Crystal  Space group  Case  Theory  Result
monoclinic NiCu6Al7  P2/m  -  DFT-r2SCAN  lattice constant a 6.631 Å; lattice constant b 2.873 Å; lattice constant c 9.455 Å; density 5.869 g/cm³; mean distance to the nearest neighbour 2.524 Å; β of the conventional cell 98.99 °
hexagonal VPt3  P6_3/mmc  ferromagnetic (0001) sheets with alternating magnetization  DFT-r2SCAN  lattice constant a 5.497 Å; lattice constant c 4.508 Å; density 17.91 g/cm³; mean distance to the nearest neighbour 2.716 Å